Calculated properties

According to PBEsol, In4PAsSb2 [I-42m] has a ΔE_f of -0.1 eV per atom.
At the r²SCAN level, TaRuZnNi [Pmmm] shows a bulk resistivity at room temperature of 25 uOhm cm.
According to HSE06, Li3Cl2At [Imm2] has an electron effective mass m* of 0.39 m0.
At the PBEsol level, Sc10CuAu [I4/mmm] shows a B_0 of 62 GPa.